Relaxed structures from a DFT study of Cd on Ga's site next to P on N's site in GaN (P63mc)

They can include metastable forms and reference structures, such as a clean host or a free molecule. Learned potentials proposed many of the starting structures, and made any amorphous part.

A periodic cell (CdGa149N149P, charge -1), relaxed in DD-r2SCAN (18.4% exact exchange):
300
Lattice="15.8551 0 0 -7.9275 13.7309 0 0 0 15.4707" pbc="T T T"
Ga 7.927 4.581 -0.001
Ga 6.345 7.321 -0.001
Ga 9.509 7.321 -0.001
N 3.259 1.825 1.945
N 6.37 1.838 1.943
N 9.484 1.838 1.943
N 12.594 1.825 1.945
N 4.759 4.579 1.946
N 7.927 4.582 1.944
N 11.095 4.579 1.946
N -1.626 4.657 1.945
N 1.624 4.657 1.945
N -3.192 7.344 1.943
N -0.001 7.339 1.944
N 3.191 7.344 1.943
N 6.346 7.321 1.944
N 9.508 7.321 1.944
N -4.749 10.041 1.943
N 4.748 10.041 1.943
N -1.586 10.069 1.943
N 1.585 10.069 1.943
N 7.927 10.066 1.946
N -6.293 12.741 1.945
N 6.292 12.741 1.945
N -3.158 12.808 1.944
N -0.001 12.816 1.943
N 3.157 12.808 1.944
P -0.001 1.831 1.989
Ga 4.812 0.91 2.579
Ga 7.927 0.913 2.582
Ga 11.042 0.91 2.579
Ga 3.164 3.658 2.574
Ga 6.343 3.665 2.575
Ga 9.51 3.665 2.575
Ga 12.69 3.658 2.574
Ga 4.76 6.408 2.575
Ga 7.927 6.408 2.577
Ga 11.094 6.408 2.575
Ga -1.61 6.459 2.579
Ga 1.608 6.459 2.579
Ga -3.17 9.155 2.582
Ga -0.001 9.162 2.575
Ga 3.168 9.155 2.582
Ga 6.343 9.151 2.575
Ga 9.511 9.151 2.575
Ga -4.724 11.854 2.579
Ga -1.579 11.896 2.575
Ga 1.578 11.896 2.575
Ga 4.723 11.854 2.579
Ga 7.927 11.907 2.574
Ga 1.789 0.797 2.661
Ga 14.065 0.797 2.661
Ga -0.001 3.898 2.661
N 4.774 0.912 4.528
N 7.927 0.912 4.527
N 11.08 0.912 4.528
N 3.171 3.662 4.527
N 6.344 3.662 4.522
N 9.51 3.662 4.522
N 12.683 3.662 4.527
N -1.592 6.425 4.528
N 1.591 6.425 4.528
N 4.758 6.41 4.522
N 7.927 6.408 4.523
N 11.096 6.41 4.522
N -3.169 9.156 4.527
N -0.001 9.159 4.522
N 3.167 9.156 4.527
N 6.34 9.151 4.522
N 9.514 9.151 4.522
N -4.745 11.886 4.528
N -1.582 11.898 4.522
N 1.581 11.898 4.522
N 4.744 11.886 4.528
N 7.927 11.9 4.527
N 1.641 0.883 4.598
N 14.213 0.883 4.598
N -0.001 3.726 4.598
Ga -0.001 1.831 5.092
Ga 3.198 1.836 5.183
Ga 6.349 1.833 5.16
Ga 9.504 1.833 5.16
Ga 12.656 1.836 5.183
Ga -1.604 4.599 5.183
Ga 1.603 4.599 5.183
Ga 4.759 4.579 5.15
Ga 7.927 4.578 5.156
Ga 11.095 4.579 5.15
Ga -3.177 7.329 5.16
Ga -0.001 7.33 5.157
Ga 3.176 7.329 5.16
Ga 6.343 7.323 5.156
Ga 9.511 7.323 5.156
Ga -4.755 10.062 5.16
Ga -1.585 10.07 5.158
Ga 1.583 10.07 5.158
Ga 4.754 10.062 5.16
Ga 7.927 10.066 5.15
Ga -6.333 12.789 5.183
Ga -3.166 12.812 5.157
Ga -0.001 12.814 5.158
Ga 3.165 12.812 5.157
Ga 6.332 12.789 5.183
N -0.001 1.831 7.069
N 3.184 1.836 7.119
N 6.346 1.833 7.102
N 9.508 1.833 7.102
N 12.67 1.836 7.119
N -1.597 4.587 7.119
N 1.596 4.587 7.119
N 4.764 4.581 7.095
N 7.927 4.579 7.1
N 11.09 4.581 7.095
N -3.176 7.326 7.102
N -0.001 7.328 7.1
N 3.175 7.326 7.102
N 6.343 7.322 7.1
N 9.511 7.322 7.1
N -4.757 10.064 7.102
N -1.586 10.07 7.103
N 1.585 10.07 7.103
N 4.756 10.064 7.102
N 7.927 10.061 7.095
N -6.34 12.801 7.119
N -3.168 12.813 7.1
N -0.001 12.815 7.103
N 3.166 12.813 7.1
N 6.339 12.801 7.119
Ga 1.581 0.918 7.716
Ga 4.765 0.912 7.737
Ga 7.927 0.915 7.738
Ga 11.089 0.912 7.737
Ga 14.273 0.918 7.716
Ga -0.001 3.657 7.716
Ga 3.182 3.668 7.735
Ga 6.343 3.664 7.735
Ga 9.511 3.664 7.735
Ga 12.672 3.668 7.735
Ga -1.587 6.418 7.737
Ga 1.586 6.418 7.737
Ga 4.758 6.408 7.735
Ga 7.927 6.408 7.735
Ga 11.095 6.408 7.735
Ga -3.171 9.154 7.738
Ga -0.001 9.156 7.738
Ga 3.17 9.154 7.738
Ga 6.342 9.152 7.735
Ga 9.512 9.152 7.735
Ga -4.749 11.894 7.737
Ga -1.585 11.899 7.738
Ga 1.583 11.899 7.738
Ga 4.748 11.894 7.737
Ga 7.927 11.887 7.735
N 1.587 0.914 9.665
N 4.767 0.91 9.673
N 7.927 0.914 9.679
N 11.087 0.91 9.673
N 14.267 0.914 9.665
N -0.001 3.664 9.665
N 3.182 3.668 9.666
N 6.343 3.663 9.678
N 9.511 3.663 9.678
N 12.672 3.668 9.666
N -1.587 6.42 9.673
N 1.585 6.42 9.673
N 4.758 6.409 9.678
N 7.927 6.408 9.679
N 11.096 6.409 9.678
N -3.171 9.155 9.679
N -0.001 9.156 9.68
N 3.169 9.155 9.679
N 6.342 9.152 9.678
N 9.512 9.152 9.678
N -4.747 11.894 9.673
N -1.584 11.899 9.68
N 1.583 11.899 9.68
N 4.745 11.894 9.673
N 7.927 11.887 9.666
Ga -0.001 1.831 10.307
Ga 3.18 1.836 10.285
Ga 6.343 1.832 10.314
Ga 9.51 1.832 10.314
Ga 12.673 1.836 10.285
Ga -1.595 4.583 10.285
Ga 1.594 4.583 10.285
Ga 4.759 4.579 10.318
Ga 7.927 4.577 10.315
Ga 11.095 4.579 10.318
Ga -3.173 7.325 10.314
Ga -0.001 7.325 10.316
Ga 3.172 7.325 10.314
Ga 6.341 7.323 10.315
Ga 9.512 7.323 10.315
Ga -4.757 10.067 10.314
Ga -1.586 10.069 10.315
Ga 1.585 10.069 10.315
Ga 4.755 10.067 10.314
Ga 7.927 10.066 10.318
Ga -6.342 12.804 10.285
Ga -3.17 12.815 10.316
Ga -0.001 12.815 10.315
Ga 3.169 12.815 10.316
Ga 6.341 12.804 10.285
N 3.201 1.846 12.212
N 12.653 1.846 12.212
N -1.614 4.596 12.212
N 1.613 4.596 12.212
N -6.34 12.781 12.212
N 6.339 12.781 12.212
N -0.001 1.831 12.255
N 6.348 1.834 12.253
N 9.506 1.834 12.253
N 4.761 4.58 12.259
N 7.927 4.578 12.257
N 11.092 4.58 12.259
N -3.177 7.327 12.253
N -0.001 7.324 12.256
N 3.176 7.327 12.253
N 6.343 7.323 12.257
N 9.511 7.323 12.257
N -4.757 10.062 12.253
N -1.586 10.07 12.257
N 1.585 10.07 12.257
N 4.755 10.062 12.253
N 7.927 10.063 12.259
N -3.171 12.815 12.256
N -0.001 12.815 12.257
N 3.17 12.815 12.256
Ga 1.638 0.885 12.824
Ga 14.215 0.885 12.824
Ga -0.001 3.724 12.824
Ga 4.761 0.918 12.892
Ga 7.927 0.916 12.89
Ga 11.093 0.918 12.892
Ga 3.168 3.66 12.884
Ga 6.342 3.662 12.893
Ga 9.512 3.662 12.893
Ga 12.686 3.66 12.884
Ga -1.591 6.411 12.892
Ga 1.59 6.411 12.892
Ga 4.756 6.408 12.893
Ga 7.927 6.408 12.891
Ga 11.097 6.408 12.893
Ga -3.172 9.154 12.89
Ga -0.001 9.153 12.893
Ga 3.171 9.154 12.89
Ga 6.341 9.153 12.893
Ga 9.513 9.153 12.893
Ga -4.757 11.894 12.892
Ga -1.587 11.9 12.893
Ga 1.585 11.9 12.893
Ga 4.756 11.894 12.892
Ga 7.927 11.903 12.884
N 1.837 0.77 14.696
N 14.017 0.77 14.696
N -0.001 3.953 14.696
N 4.811 0.912 14.831
N 7.927 0.912 14.831
N 11.043 0.912 14.831
N 3.168 3.66 14.835
N 6.345 3.666 14.837
N 9.509 3.666 14.837
N 12.686 3.66 14.835
N 4.761 6.409 14.837
N 7.927 6.408 14.834
N 11.093 6.409 14.837
N -1.611 6.457 14.831
N 1.609 6.457 14.831
N 6.343 9.149 14.837
N 9.51 9.149 14.837
N -3.169 9.156 14.831
N -0.001 9.162 14.835
N 3.168 9.156 14.831
N -4.727 11.854 14.831
N -1.579 11.896 14.835
N 1.578 11.896 14.835
N 4.725 11.854 14.831
N 7.927 11.903 14.835
Cd -0.001 1.831 15.123
Ga 3.205 1.811 15.458
Ga 6.36 1.833 15.469
Ga 9.494 1.833 15.469
Ga 12.649 1.811 15.458
Ga -1.586 4.617 15.458
Ga 1.585 4.617 15.458
Ga 4.751 4.574 15.469
Ga 11.103 4.574 15.469
Ga -3.183 7.338 15.469
Ga -0.001 7.327 15.46
Ga 3.182 7.338 15.469
Ga -4.75 10.052 15.469
Ga -1.587 10.069 15.466
Ga 1.585 10.069 15.466
Ga 4.749 10.052 15.469
Ga 7.927 10.075 15.469
Ga -6.308 12.796 15.458
Ga -3.168 12.814 15.46
Ga -0.001 12.816 15.466
Ga 3.167 12.814 15.46
Ga 6.307 12.796 15.458

A periodic cell (CdGa149N149P, net moment 1 μB), relaxed in r2SCAN:
300
Lattice="15.919 0 0 -7.9595 13.7863 0 0 0 15.5531" pbc="T T T"
Ga 0.002 1.824 0.002
Ga 12.741 1.834 0.003
Ga 3.172 1.85 0.003
Ga 9.56 1.858 0.001
Ga -1.62 4.534 0.006
Ga 1.602 4.552 0.008
Ga 4.772 4.602 0
Ga 11.13 4.577 0.001
Ga 3.17 7.36 0.011
Ga 6.36 7.352 0
Ga 4.817 10.122 0.008
Ga 7.943 10.113 0.003
Ga 3.222 12.921 0.006
Ga 6.38 12.872 0.002
Ga -0.038 7.102 0.116
Cd -1.905 10.29 0.129
Ga 1.79 10.267 0.116
N 6.368 1.841 1.949
N 9.549 7.35 1.949
N -4.772 10.1 1.949
N -3.173 12.868 1.949
N 0.004 1.831 1.955
N 3.184 1.835 1.955
N 9.558 1.842 1.956
N 12.741 1.834 1.956
N -1.595 4.579 1.961
N 1.596 4.581 1.96
N 4.773 4.596 1.953
N 7.958 4.596 1.952
N 11.142 4.587 1.956
N -3.185 7.341 1.959
N 0.001 7.297 2.035
N 3.18 7.355 1.965
N 6.366 7.354 1.953
N 1.64 10.136 2.036
N 4.79 10.113 1.96
N 7.961 10.111 1.955
N -6.36 12.862 1.951
N 0.009 12.873 1.959
N 3.196 12.878 1.961
N 6.376 12.867 1.955
N -1.587 10.107 2.237
Ga 1.596 0.913 2.593
Ga 4.779 0.921 2.592
Ga 7.962 0.929 2.591
Ga 11.148 0.927 2.6
Ga 14.331 0.916 2.597
Ga 0 3.666 2.599
Ga 3.19 3.668 2.599
Ga 6.367 3.678 2.591
Ga 9.548 3.678 2.595
Ga 12.73 3.667 2.6
Ga -1.615 6.409 2.633
Ga 1.612 6.408 2.631
Ga 4.778 6.432 2.594
Ga 7.958 6.433 2.591
Ga 11.136 6.425 2.591
Ga 0.029 9.174 2.624
Ga 3.216 9.186 2.631
Ga 6.377 9.189 2.599
Ga 9.551 9.187 2.592
Ga -4.765 11.941 2.586
Ga 7.966 11.947 2.593
Ga 1.601 11.979 2.633
Ga 4.784 11.952 2.599
Ga -3.2 9.163 2.653
Ga -1.577 11.975 2.653
N 1.593 0.917 4.545
N 4.775 0.923 4.544
N 7.962 0.928 4.544
N 11.145 0.923 4.55
N 14.329 0.918 4.548
N 0.001 3.671 4.549
N 3.187 3.673 4.549
N 6.367 3.678 4.544
N 9.548 3.678 4.547
N 12.732 3.672 4.55
N 4.78 6.431 4.546
N 7.957 6.433 4.544
N 11.136 6.426 4.544
N 6.372 9.189 4.549
N 9.547 9.188 4.544
N -4.773 11.946 4.542
N 4.781 11.949 4.549
N 7.962 11.947 4.545
N -1.6 6.423 4.575
N 1.604 6.421 4.572
N -3.205 9.173 4.596
N 0.027 9.175 4.582
N 3.201 9.186 4.573
N -1.588 11.974 4.596
N 1.596 11.959 4.575
Ga 0.002 1.833 5.187
Ga 3.184 1.837 5.185
Ga 6.368 1.841 5.183
Ga 9.553 1.842 5.186
Ga 12.737 1.836 5.19
Ga -1.593 4.582 5.192
Ga 1.595 4.582 5.194
Ga 4.777 4.594 5.187
Ga 7.957 4.596 5.185
Ga 11.14 4.592 5.186
Ga -3.197 7.337 5.204
Ga 0.005 7.341 5.198
Ga 3.194 7.346 5.198
Ga 6.369 7.351 5.187
Ga 9.548 7.35 5.183
Ga -4.788 10.111 5.195
Ga -1.587 10.106 5.165
Ga 1.604 10.111 5.198
Ga 4.788 10.113 5.194
Ga 7.961 10.11 5.185
Ga -6.365 12.865 5.181
Ga -3.191 12.876 5.195
Ga 0.006 12.885 5.204
Ga 3.195 12.874 5.192
Ga 6.373 12.867 5.187
N 0 1.835 7.138
N 3.181 1.84 7.136
N 6.366 1.842 7.134
N 9.553 1.841 7.137
N 12.737 1.837 7.14
N -1.593 4.583 7.139
N 1.591 4.587 7.141
N 4.774 4.596 7.14
N 7.957 4.596 7.137
N 11.141 4.592 7.137
N -3.193 7.342 7.145
N -0.001 7.344 7.148
N 3.189 7.349 7.142
N 6.366 7.353 7.14
N 9.546 7.351 7.135
N -4.789 10.114 7.14
N -1.595 10.111 7.13
N 1.599 10.114 7.148
N 4.782 10.114 7.142
N 7.956 10.111 7.136
N -6.372 12.869 7.132
N -3.195 12.876 7.14
N 0.004 12.88 7.145
N 3.194 12.874 7.139
N 6.369 12.868 7.138
Ga 1.591 0.918 7.775
Ga 4.774 0.926 7.775
Ga 7.959 0.93 7.778
Ga 11.144 0.923 7.778
Ga 14.328 0.918 7.778
Ga -0.001 3.671 7.78
Ga 3.184 3.675 7.779
Ga 6.366 3.678 7.778
Ga 9.549 3.677 7.777
Ga 12.731 3.673 7.778
Ga -1.6 6.421 7.763
Ga 1.598 6.426 7.768
Ga 4.777 6.432 7.783
Ga 7.956 6.433 7.778
Ga 11.133 6.428 7.778
Ga -3.194 9.188 7.753
Ga -0.003 9.192 7.761
Ga 3.193 9.188 7.768
Ga 6.369 9.19 7.779
Ga 9.544 9.188 7.775
Ga 7.96 11.949 7.775
Ga -4.783 11.952 7.773
Ga -1.595 11.957 7.753
Ga 1.598 11.96 7.763
Ga 4.78 11.951 7.78
N 1.589 0.92 9.727
N 4.772 0.932 9.723
N 7.957 0.932 9.726
N 11.142 0.924 9.729
N 14.326 0.919 9.73
N -0.002 3.674 9.731
N 3.182 3.678 9.73
N 6.363 3.681 9.73
N 9.546 3.679 9.728
N 12.73 3.674 9.729
N -1.607 6.417 9.705
N 1.602 6.425 9.715
N 4.772 6.435 9.736
N 7.953 6.434 9.73
N 11.131 6.428 9.726
N -3.208 9.182 9.7
N -0.007 9.194 9.722
N 3.196 9.186 9.715
N 6.364 9.19 9.731
N 9.538 9.187 9.723
N 7.957 11.949 9.727
N -4.784 11.952 9.718
N -1.597 11.972 9.7
N 1.598 11.968 9.705
N 4.776 11.95 9.731
Ga -3.191 7.344 10.347
Ga -0.008 7.324 10.303
Ga -4.792 10.113 10.348
Ga -1.631 10.132 10.296
Ga 1.613 10.13 10.303
Ga -3.195 12.879 10.348
Ga 0.004 12.877 10.347
Ga -0.001 1.837 10.369
Ga 3.179 1.841 10.366
Ga 6.365 1.843 10.368
Ga 9.55 1.843 10.368
Ga 12.735 1.838 10.367
Ga -1.597 4.588 10.367
Ga 1.589 4.593 10.368
Ga 4.773 4.598 10.371
Ga 7.956 4.597 10.368
Ga 11.138 4.593 10.368
Ga 3.179 7.355 10.369
Ga 6.364 7.353 10.371
Ga 9.545 7.352 10.368
Ga 4.776 10.113 10.368
Ga 7.954 10.111 10.366
Ga -6.371 12.869 10.367
Ga 3.187 12.875 10.367
Ga 6.368 12.868 10.369
N -0.014 7.313 12.243
N -1.657 10.147 12.236
N 1.618 10.141 12.243
N -0.001 1.836 12.321
N 3.175 1.846 12.316
N 6.365 1.843 12.32
N 9.553 1.843 12.318
N 12.737 1.836 12.318
N -1.596 4.585 12.318
N 1.585 4.596 12.321
N 4.769 4.602 12.324
N 7.954 4.598 12.32
N 11.139 4.591 12.318
N -3.187 7.332 12.292
N 3.168 7.361 12.329
N 6.358 7.354 12.324
N 9.545 7.351 12.321
N -4.806 10.118 12.291
N 4.771 10.114 12.321
N 7.948 10.113 12.316
N -6.373 12.87 12.32
N -3.206 12.888 12.291
N 0.016 12.879 12.292
N 3.19 12.875 12.319
N 6.368 12.868 12.321
Ga -0.03 9.207 12.654
Ga -3.222 9.175 12.912
Ga -4.777 11.948 12.947
Ga -1.598 11.987 12.912
Ga 1.591 0.919 12.958
Ga 4.768 0.929 12.952
Ga 7.961 0.925 12.959
Ga 11.143 0.926 12.956
Ga 14.326 0.919 12.959
Ga -0.005 3.672 12.96
Ga 3.178 3.68 12.956
Ga 6.363 3.681 12.96
Ga 9.546 3.679 12.96
Ga 12.728 3.672 12.956
Ga -1.6 6.425 12.951
Ga 1.573 6.436 12.954
Ga 4.764 6.44 12.965
Ga 7.952 6.434 12.96
Ga 11.138 6.428 12.959
Ga 3.172 9.205 12.955
Ga 6.361 9.193 12.957
Ga 9.538 9.191 12.952
Ga 7.958 11.948 12.958
Ga 1.595 11.958 12.951
Ga 4.777 11.953 12.96
N -3.412 9.053 14.809
N -1.587 12.213 14.809
N 1.593 0.916 14.913
N 11.154 0.948 14.909
N 14.33 0.917 14.913
N 4.756 0.974 14.904
N 7.978 0.969 14.911
N -0.003 3.659 14.918
N 3.188 3.675 14.909
N 6.361 3.69 14.912
N 9.541 3.682 14.911
N 12.715 3.652 14.909
N -1.64 6.349 14.913
N 1.604 6.382 14.918
N 4.761 6.442 14.919
N 7.943 6.432 14.912
N 11.109 6.392 14.911
P 0.05 9.162 14.872
N 3.235 9.205 14.919
N 6.37 9.187 14.909
N 9.493 9.18 14.904
N -4.771 11.945 14.908
N 7.962 11.948 14.913
N 1.641 12.031 14.914
N 4.789 11.958 14.918
Ga 6.37 1.853 15.545
Ga -3.22 7.31 15.549
Ga 9.539 7.342 15.545
Ga -4.847 10.091 15.54
Ga -6.364 12.865 15.549
Ga -3.203 12.938 15.54
Ga 0.019 12.919 15.549
Ga 7.954 4.598 15.551

A periodic cell (CdGa149N149P, charge -1), relaxed in r2SCAN:
300
Lattice="15.919 0 0 -7.9595 13.7863 0 0 0 15.5531" pbc="T T T"
Ga 6.385 1.841 -0.001
Ga 9.533 1.841 -0.001
Ga 4.77 4.593 -0.001
Ga 7.959 4.599 0
Ga 11.147 4.593 -0.001
Ga -3.196 7.367 -0.001
Ga 3.194 7.367 -0.001
Ga 6.37 7.351 0
Ga 9.548 7.351 0
Ga -4.769 10.093 -0.001
Ga 4.768 10.093 -0.001
Ga 7.959 10.116 -0.001
P -0.001 1.838 1.999
N 3.272 1.833 1.953
N 6.396 1.846 1.952
N 9.522 1.846 1.952
N 12.646 1.833 1.953
N 4.778 4.597 1.955
N 7.959 4.6 1.954
N 11.14 4.597 1.955
N -1.632 4.675 1.953
N 1.631 4.675 1.953
N -3.205 7.374 1.952
N -0.001 7.368 1.953
N 3.204 7.374 1.952
N 6.371 7.35 1.954
N 9.547 7.35 1.954
N -4.769 10.082 1.952
N -1.593 10.11 1.952
N 1.591 10.11 1.952
N 4.767 10.082 1.952
N 7.959 10.107 1.955
N -6.319 12.793 1.953
N 6.318 12.793 1.953
N -3.171 12.86 1.953
N -0.001 12.868 1.952
N 3.17 12.86 1.953
Ga 4.831 0.914 2.594
Ga 7.959 0.917 2.597
Ga 11.087 0.914 2.594
Ga 3.177 3.673 2.589
Ga 6.369 3.68 2.589
Ga 9.549 3.68 2.589
Ga 12.741 3.673 2.589
Ga 4.779 6.434 2.589
Ga 7.959 6.434 2.592
Ga 11.139 6.434 2.589
Ga -1.616 6.485 2.594
Ga 1.615 6.485 2.594
Ga -3.182 9.192 2.597
Ga -0.001 9.199 2.59
Ga 3.181 9.192 2.597
Ga 6.369 9.188 2.589
Ga 9.549 9.188 2.589
Ga -4.744 11.902 2.594
Ga -1.585 11.944 2.59
Ga 1.584 11.944 2.59
Ga 4.743 11.902 2.594
Ga 7.959 11.955 2.589
Ga 1.794 0.802 2.675
Ga 14.124 0.802 2.675
Ga -0.001 3.91 2.675
N 7.959 0.916 4.55
N 6.37 3.677 4.545
N 9.548 3.677 4.545
N 4.777 6.436 4.545
N 7.959 6.434 4.546
N 11.141 6.436 4.545
N -3.181 9.193 4.55
N -0.001 9.196 4.545
N 3.18 9.193 4.55
N 6.366 9.188 4.545
N 9.552 9.188 4.545
N -1.588 11.946 4.545
N 1.587 11.946 4.545
N 1.648 0.887 4.621
N 4.793 0.916 4.551
N 11.125 0.916 4.551
N 14.27 0.887 4.621
N -0.001 3.741 4.621
N 3.183 3.676 4.551
N 12.735 3.676 4.551
N -1.599 6.451 4.551
N 1.597 6.451 4.551
N -4.764 11.934 4.551
N 4.763 11.934 4.551
N 7.959 11.948 4.551
Ga -0.001 1.838 5.119
Ga 3.211 1.843 5.212
Ga 6.375 1.84 5.189
Ga 9.543 1.84 5.189
Ga 12.707 1.843 5.212
Ga -1.611 4.617 5.212
Ga 1.609 4.617 5.212
Ga 4.778 4.597 5.179
Ga 7.959 4.597 5.184
Ga 11.14 4.597 5.179
Ga -3.19 7.359 5.189
Ga -0.001 7.359 5.185
Ga 3.189 7.359 5.189
Ga 6.368 7.352 5.184
Ga 9.55 7.352 5.184
Ga -4.774 10.102 5.189
Ga -1.591 10.111 5.187
Ga 1.59 10.111 5.187
Ga 4.773 10.102 5.189
Ga 7.959 10.107 5.179
Ga -6.359 12.841 5.212
Ga 6.357 12.841 5.212
Ga -3.179 12.864 5.185
Ga -0.001 12.866 5.187
Ga 3.178 12.864 5.185
N -0.001 1.838 7.105
N 6.372 1.841 7.139
N 9.546 1.841 7.139
N 4.783 4.6 7.132
N 7.959 4.597 7.137
N 11.135 4.6 7.132
N -3.189 7.356 7.139
N -0.001 7.357 7.137
N 3.188 7.356 7.139
N 6.368 7.352 7.137
N 9.549 7.352 7.137
N -4.776 10.105 7.139
N -1.592 10.11 7.14
N 1.591 10.11 7.14
N 4.775 10.105 7.139
N 7.959 10.101 7.132
N -3.181 12.865 7.137
N -0.001 12.867 7.14
N 3.179 12.865 7.137
N 3.197 1.843 7.156
N 12.721 1.843 7.156
N -1.604 4.605 7.156
N 1.602 4.605 7.156
N -6.366 12.853 7.156
N 6.364 12.853 7.156
Ga 1.587 0.922 7.759
Ga 4.784 0.915 7.779
Ga 7.959 0.919 7.78
Ga 11.134 0.915 7.779
Ga 14.331 0.922 7.759
Ga -0.001 3.672 7.759
Ga 3.195 3.683 7.777
Ga 6.369 3.678 7.777
Ga 9.549 3.678 7.777
Ga 12.723 3.683 7.777
Ga -1.594 6.443 7.779
Ga 1.592 6.443 7.779
Ga 4.778 6.434 7.777
Ga 7.959 6.434 7.777
Ga 11.14 6.434 7.777
Ga -3.184 9.191 7.78
Ga -0.001 9.193 7.78
Ga 3.183 9.191 7.78
Ga 6.368 9.189 7.777
Ga 9.55 9.189 7.777
Ga -4.769 11.942 7.779
Ga -1.591 11.947 7.78
Ga 1.59 11.947 7.78
Ga 4.767 11.942 7.779
Ga 7.959 11.935 7.777
N 1.593 0.918 9.715
N 4.786 0.913 9.724
N 7.959 0.918 9.729
N 11.132 0.913 9.724
N 14.325 0.918 9.715
N -0.001 3.679 9.715
N 3.195 3.683 9.717
N 6.369 3.678 9.729
N 9.549 3.678 9.729
N 12.723 3.683 9.717
N -1.593 6.446 9.724
N 1.592 6.446 9.724
N 4.777 6.434 9.729
N 7.959 6.434 9.73
N 11.141 6.434 9.729
N -3.184 9.192 9.729
N -0.001 9.193 9.73
N 3.182 9.192 9.729
N 6.367 9.189 9.729
N 9.551 9.189 9.729
N -4.766 11.942 9.724
N -1.591 11.947 9.73
N 1.589 11.947 9.73
N 4.765 11.942 9.724
N 7.959 11.935 9.717
Ga 3.193 1.843 10.341
Ga 12.725 1.843 10.341
Ga -1.602 4.602 10.341
Ga 1.6 4.602 10.341
Ga -6.368 12.856 10.341
Ga 6.366 12.856 10.341
Ga -0.001 1.838 10.363
Ga 6.369 1.839 10.37
Ga 9.549 1.839 10.37
Ga 4.778 4.597 10.373
Ga 7.959 4.596 10.371
Ga 11.14 4.597 10.373
Ga -3.186 7.354 10.37
Ga -0.001 7.355 10.372
Ga 3.185 7.354 10.37
Ga 6.367 7.353 10.371
Ga 9.551 7.353 10.371
Ga -4.776 10.108 10.37
Ga -1.592 10.11 10.371
Ga 1.591 10.11 10.371
Ga 4.775 10.108 10.37
Ga 7.959 10.107 10.373
Ga -3.183 12.866 10.372
Ga -0.001 12.867 10.371
Ga 3.182 12.866 10.372
N -0.001 1.838 12.319
N 6.373 1.841 12.317
N 9.545 1.841 12.317
N 3.214 1.853 12.277
N 12.704 1.853 12.277
N -1.621 4.615 12.277
N 1.619 4.615 12.277
N 4.781 4.599 12.323
N 7.959 4.597 12.322
N 11.137 4.599 12.323
N -3.19 7.357 12.317
N -0.001 7.353 12.321
N 3.189 7.357 12.317
N 6.368 7.352 12.322
N 9.55 7.352 12.322
N -4.776 10.103 12.317
N -1.592 10.11 12.321
N 1.591 10.11 12.321
N 4.775 10.103 12.317
N 7.959 10.104 12.323
N -6.366 12.833 12.277
N 6.364 12.833 12.277
N -3.184 12.867 12.321
N -0.001 12.867 12.321
N 3.183 12.867 12.321
Ga 1.645 0.888 12.894
Ga 14.273 0.888 12.894
Ga -0.001 3.738 12.894
Ga 4.78 0.922 12.962
Ga 7.959 0.92 12.96
Ga 11.137 0.922 12.962
Ga 3.181 3.675 12.954
Ga 6.368 3.677 12.963
Ga 9.55 3.677 12.963
Ga 12.737 3.675 12.954
Ga -1.598 6.437 12.962
Ga 1.596 6.437 12.962
Ga 4.776 6.434 12.963
Ga 7.959 6.434 12.961
Ga 11.142 6.434 12.963
Ga -3.185 9.191 12.96
Ga -0.001 9.19 12.962
Ga 3.184 9.191 12.96
Ga 6.367 9.19 12.963
Ga 9.551 9.19 12.963
Ga -4.776 11.942 12.962
Ga -1.593 11.948 12.962
Ga 1.592 11.948 12.962
Ga 4.775 11.942 12.962
Ga 7.959 11.951 12.954
N 1.845 0.773 14.774
N 14.073 0.773 14.774
N -0.001 3.969 14.774
N 4.83 0.916 14.909
N 7.959 0.916 14.909
N 11.088 0.916 14.909
N 3.181 3.675 14.913
N 6.37 3.68 14.915
N 9.547 3.68 14.915
N 12.737 3.675 14.913
N 4.78 6.435 14.915
N 7.959 6.434 14.912
N 11.138 6.435 14.915
N -1.617 6.483 14.909
N 1.616 6.483 14.909
N -3.182 9.193 14.909
N -0.001 9.199 14.913
N 3.18 9.193 14.909
N 6.369 9.186 14.915
N 9.549 9.186 14.915
N -4.746 11.902 14.909
N -1.586 11.944 14.913
N 1.584 11.944 14.913
N 4.745 11.902 14.909
N 7.959 11.951 14.913
Cd -0.001 1.838 15.207
Ga 3.217 1.819 15.542
Ga 12.7 1.819 15.542
Ga -1.593 4.635 15.542
Ga 1.591 4.635 15.542
Ga -0.001 7.357 15.543
Ga -1.593 10.11 15.549
Ga 1.592 10.11 15.549
Ga -6.334 12.848 15.542
Ga 6.333 12.848 15.542
Ga -3.181 12.865 15.543
Ga -0.001 12.868 15.549
Ga 3.18 12.865 15.543
